Calculated properties

Within WC, monoclinic Pt4Au (C2/m, monoclinic) is found to have a volume of 15.6 Å³ per atom.
Within DFT-PBEsol, magnesium replacing indium (site 4 of 4) in trigonal In4Ga2N3As3 (P3m1, trigonal) (site fraction 1/16) is found to have a density of states within about 0.4 eV of the Fermi level of 0.155 states/eV per atom.